DFT results

Calculations on the reaction Mo(acac)2* → Mo(acac)* + acac* on Mo(321) (acac: acetylacetonate) with harmonic transition-state theory on rev-vdW-DF2 (remark: this method missed its lab check on barriers; an earlier saddle may be higher) yield a log10(kf/s⁻¹) at 200 °C of 9.8, a log10(kf/s⁻¹) at 300 °C of 10.7, a log10(kf/s⁻¹) at 400 °C of 11.3 and a lg(k_rev/s⁻¹) at 300 °C, site-normalised, unit coverages of 3.4.

Calculations on the reaction Ta((CH3)3CN)(N(CH3)2)2(NH)* → Ta((CH3)3CN)(N(CH3)2)2N* + H* on N-terminated ε-TaN(10-11) with harmonic transition-state theory on r2SCAN+rVV10//rev-vdW-DF2 (remark: the same calculation in rev-vdW-DF2 missed its lab check on barriers) yield a log10(kf/s⁻¹) at 200 °C of 4.1, a log10(kf/s⁻¹) at 300 °C of 5.5, a log10(kf/s⁻¹) at 400 °C of 6.4 and a lg(k_rev/s⁻¹) at 300 °C, site-normalised, unit coverages of -4.1.

With harmonic transition-state theory on optB88-vdW//rev-vdW-DF2, we obtain for the reaction Cu(dmap)2* → Cu(dmap)* + dmap* on Al-terminated θ-CuAl2(001) precovered with 3.8 CH3 per nm² (1.83 nm² cell, dmap: 1-dimethylamino-2-propoxide) (remark: the same calculation in rev-vdW-DF2 missed its lab check on clean surfaces' barriers; the surface itself rearranges; the layer rearranges into a higher form than its reference, and a lower one may exist; the saddle has no imaginary mode on a rigid slab; the search may have missed a lower arrangement of the layer; may be too fast, as any rise to the separated fragments isn't counted) a log10(kf/s⁻¹) at 200 °C of 12.4, a log10(kf/s⁻¹) at 300 °C of 12.4 and a log10(kf/s⁻¹) at 400 °C of 12.4.

Calculations on the reaction Ti(CH3CH(CH3)O)2* → Ti(CH3CH(CH3)O)* + CH3CH(CH3)O* on Si-terminated C54-TiSi2(111) with harmonic transition-state theory on r2SCAN+rVV10//rev-vdW-DF2 (remark: the same calculation in rev-vdW-DF2 missed its lab check on barriers) yield a log10(kf/s⁻¹) at 200 °C of 8.9, a log10(kf/s⁻¹) at 300 °C of 9.5, a log10(kf/s⁻¹) at 400 °C of 10.0 and a lg(k_rev/s⁻¹) at 300 °C, site-normalised, unit coverages of 9.8.

With harmonic transition-state theory on r2SCAN+rVV10//rev-vdW-DF2, we obtain for H* + Ta(CH3)3Cl2* → CH4* + Ta(CH3)2Cl2* on Al-terminated Al3Ta(110) (remark: the same calculation in rev-vdW-DF2 missed its lab check on barriers; an adsorbed state has a lower form, perhaps behind a barrier; a lower minimum lies just before the saddle) a log10 of the forward rate constant in s⁻¹ at 200 °C, per site at unit coverages of 8.2, a log10 of the forward rate constant in s⁻¹ at 300 °C, per site at unit coverages of 8.5 and a log10 of the forward rate constant in s⁻¹ at 400 °C, per site at unit coverages of 8.7.

Calculations on the reaction Ru(cyclo[C(CHCH3)CHCHCHCH])(dmpd)* → Ru(dmpd)* + cyclo[C(CHCH3)CHCHCHCH]* on Ru(10-11) (dmpd: 2,4-dimethylpentadienyl) with harmonic transition-state theory on r2SCAN+rVV10//rev-vdW-DF2 (remark: the same calculation in rev-vdW-DF2 missed its lab check on barriers; close to its periodic image, so may depend on the cell's size; the barrier may be too low, as DFT didn't follow the whole path; the saddle is mainly another motion than the bond's breaking) yield a log10(kf/s⁻¹) at 200 °C of 9.3, a log10(kf/s⁻¹) at 300 °C of 9.8 and a log10(kf/s⁻¹) at 400 °C of 10.2.

Calculations on the reaction Ti(HBr)(NH)Br2* → Ti(NH)Br2* + HBr* on N/Ti-terminated TiN(100) with harmonic transition-state theory on optB88-vdW//rev-vdW-DF2 (remark: the same calculation in rev-vdW-DF2 missed its lab check on barriers; freeing the products takes more than this barrier; a reactant or product has no intact minimum) yield a log10(kf/s⁻¹) at 200 °C of 11.8, a log10(kf/s⁻¹) at 300 °C of 12.0 and a log10(kf/s⁻¹) at 400 °C of 12.1.

Calculations on the reaction CNH2* → NH2* + C* on Si-terminated HfSi(210) (axes b < c < a) with harmonic transition-state theory on r2SCAN+rVV10//rev-vdW-DF2 (remark: the same calculation in rev-vdW-DF2 missed its lab check on barriers) yield a log10(kf/s⁻¹) at 200 °C of -1.9, a log10(kf/s⁻¹) at 300 °C of 1.0 and a log10(kf/s⁻¹) at 400 °C of 3.1.

With harmonic transition-state theory on rev-vdW-DF2, we obtain for RhCl2(a) → RhCl(a) + Cl(a) on RhAl(110)-Al/Rh (remark: this method missed its lab check on barriers) a log10(kf/s⁻¹) at 200 °C of 9.3, a log10(kf/s⁻¹) at 300 °C of 10.0, a log10(kf/s⁻¹) at 400 °C of 10.4 and a lg(k_rev/s⁻¹) at 300 °C, site-normalised, unit coverages of 11.5.

With harmonic transition-state theory on RPBE//rev-vdW-DF2, we obtain for the decomposition of adsorbed SiBrCH3 to adsorbed SiCH3 and adsorbed Br on the silicon-terminated (10-11) face of hexagonal MoSi2 (remark: the surface itself rearranges; no saddle, as the path falls straight to the products) a log10(kf/s⁻¹) at 200 °C of 9.3, a log10(kf/s⁻¹) at 300 °C of 9.8, a log10(kf/s⁻¹) at 400 °C of 10.1 and a lg(k_rev/s⁻¹) at 300 °C, site-normalised, unit coverages of 5.6.

With harmonic transition-state theory on RPBE//rev-vdW-DF2, we obtain for H atom transfer from adsorbed CH3C(CH3)N to the Si-terminated Mo3Si(110) surface, leaving CH3C(CH2)N* a log10(kf/s⁻¹) at 200 °C of 0.5, a log10(kf/s⁻¹) at 300 °C of 2.5, a log10(kf/s⁻¹) at 400 °C of 3.9 and a lg(k_rev/s⁻¹) at 300 °C, site-normalised, unit coverages of 8.7.

Calculations on the reaction N2O* → NO* + N* on Ir(111) with harmonic transition-state theory on r2SCAN+rVV10//rev-vdW-DF2 (remark: the same calculation in rev-vdW-DF2 missed its lab check on barriers) yield a log10(kf/s⁻¹) at 200 °C of 9.1, a log10(kf/s⁻¹) at 300 °C of 9.8, a log10(kf/s⁻¹) at 400 °C of 10.3, a lg(k_rev/s⁻¹) at 300 °C, site-normalised, unit coverages of -2.3 and a log10 of the reaction probability per gas-surface collision at 300 °C of -0.3.

With harmonic transition-state theory on rev-vdW-DF2, we obtain for *CH3NC(CH3)NCH2 → *CH3NC(CH3)NCH + *H over Co(0001) (remark: this method missed its lab check on barriers) a log10(kf/s⁻¹) at 200 °C of 11.1, a log10(kf/s⁻¹) at 300 °C of 11.5, a log10(kf/s⁻¹) at 400 °C of 11.8, a lg(k_rev/s⁻¹) at 300 °C, site-normalised, unit coverages of 8.5 and a log10 of the reaction probability per gas-surface collision at 300 °C of 0.0.

With harmonic transition-state theory on optB88-vdW//rev-vdW-DF2, we obtain for *CH3C(CH3)OH → *CH3C(CH2)OH + *H over Cu(111) (remark: the same calculation in rev-vdW-DF2 missed its lab check on barriers) a log10(kf/s⁻¹) at 200 °C of 10.4, a log10(kf/s⁻¹) at 300 °C of 11.1, a log10(kf/s⁻¹) at 400 °C of 11.6 and a lg(k_rev/s⁻¹) at 300 °C, site-normalised, unit coverages of 7.8.

Calculations on the reaction CH3O* → HCHO* + H* on Si-terminated CoSi2(111) with harmonic transition-state theory on r2SCAN+rVV10//rev-vdW-DF2 (remark: the same calculation in rev-vdW-DF2 missed its lab check on barriers) yield a log10(kf/s⁻¹) at 200 °C of 2.1, a log10(kf/s⁻¹) at 300 °C of 3.8, a log10(kf/s⁻¹) at 400 °C of 4.9 and a lg(k_rev/s⁻¹) at 300 °C, site-normalised, unit coverages of 7.0.

With harmonic transition-state theory on RPBE//rev-vdW-DF2, we obtain for the reaction Ru(tmm)(CO)3* → Ru(CO)3* + tmm* on Ru/Si-terminated CsCl-type RuSi(110) (tmm: trimethylenemethane) (remark: the saddle is mainly another motion than the bond's breaking; the reactant is unbound in this method, so this means little) a log10(kf/s⁻¹) at 200 °C of -10.7, a log10(kf/s⁻¹) at 300 °C of -6.7 and a log10(kf/s⁻¹) at 400 °C of -4.0.

With harmonic transition-state theory on RPBE//rev-vdW-DF2, we obtain for *CH2C(O)CHC(CH)O → *CH2C(O)CHC(C)O + *H over Rh(211) a log10(kf/s⁻¹) at 200 °C of 8.6, a log10(kf/s⁻¹) at 300 °C of 9.4, a log10(kf/s⁻¹) at 400 °C of 10.0 and a lg(k_rev/s⁻¹) at 300 °C, site-normalised, unit coverages of 5.2.

Calculations on the CH2NH2* → CH2* + NH2* step on the Ni-terminated (100) facet of δ-Ni2Si, indexed with b < a < c with harmonic transition-state theory on optB88-vdW//rev-vdW-DF2 (remark: the same calculation in rev-vdW-DF2 missed its lab check on barriers) yield a log10(kf/s⁻¹) at 200 °C of 1.9, a log10(kf/s⁻¹) at 300 °C of 4.0, a log10(kf/s⁻¹) at 400 °C of 5.4 and a lg(k_rev/s⁻¹) at 300 °C, site-normalised, unit coverages of 1.2.

Calculations on loss of one Cl from SiCl3OC(CH3)(CHC(CH3)(O))* to form SiCl2OC(CH3)(CHC(CH3)(O))* and Cl* on mixed Ni/Si-terminated NiSi(111) with harmonic transition-state theory on rev-vdW-DF2 (remark: this method missed its lab check on barriers; a lower, chelated state may have been missed; the saddle is mainly another motion than the bond's breaking) yield a log10(kf/s⁻¹) at 200 °C of 2.6, a log10(kf/s⁻¹) at 300 °C of 4.2 and a log10(kf/s⁻¹) at 400 °C of 5.4.

Calculations on the dissociation of adsorbed cyclo[CH(SiCl)CHCHCHCH] into adsorbed Cp and SiCl on Si-terminated IrSi(011) (lattice parameters b < a < c) with harmonic transition-state theory on RPBE//rev-vdW-DF2 yield a log10(kf/s⁻¹) at 200 °C of 7.4, a log10(kf/s⁻¹) at 300 °C of 8.4, a log10(kf/s⁻¹) at 400 °C of 9.2 and a lg(k_rev/s⁻¹) at 300 °C, site-normalised, unit coverages of 5.8.

With harmonic transition-state theory on RPBE//rev-vdW-DF2, we obtain for SiClCH3(a) → CH3(a) + SiCl(a) at the Si-terminated NbSi2(10-12) surface (remark: the surface itself rearranges) a log10(kf/s⁻¹) at 200 °C of 0.0, a log10(kf/s⁻¹) at 300 °C of 2.1, a log10(kf/s⁻¹) at 400 °C of 3.6 and a lg(k_rev/s⁻¹) at 300 °C, site-normalised, unit coverages of -0.4.

Calculations on Al(CH3)2(a) → Al(CH3)(a) + CH3(a), Al3Sc(111), Al/Sc termination with harmonic transition-state theory on rev-vdW-DF2 (remark: this method missed its lab check on barriers) yield a log10(kf/s⁻¹) at 200 °C of 3.7, a log10(kf/s⁻¹) at 300 °C of 5.2, a log10(kf/s⁻¹) at 400 °C of 6.3 and a lg(k_rev/s⁻¹) at 300 °C, site-normalised, unit coverages of 5.6.

With harmonic transition-state theory on optB88-vdW//rev-vdW-DF2, we obtain for the reaction BC* → B* + C* on Si-terminated MnP-type RhSi(011) (axes b < a < c) (remark: the same calculation in rev-vdW-DF2 missed its lab check on barriers; only an estimate, as no saddle converged) a log10(kf/s⁻¹) at 200 °C of -7.2, a log10(kf/s⁻¹) at 300 °C of -3.7, a log10(kf/s⁻¹) at 400 °C of -1.2 and a lg(k_rev/s⁻¹) at 300 °C, site-normalised, unit coverages of 6.3.

Calculations on the elementary step Al(N(CH3)2)3* + TiBr4* → Al(N(CH3)2)3Br* + TiBr3* over Al3Ti(110) with Al termination with harmonic transition-state theory on rev-vdW-DF2 (remark: this method missed its lab check on barriers; the program warned about an electronic state) yield a log10 of the forward rate constant in s⁻¹ at 200 °C, per site at unit coverages of 1.0, a log10 of the forward rate constant in s⁻¹ at 300 °C, per site at unit coverages of 3.1, a log10 of the forward rate constant in s⁻¹ at 400 °C, per site at unit coverages of 4.7 and a lg(k_rev/s⁻¹) at 300 °C, site-normalised, unit coverages of 7.9.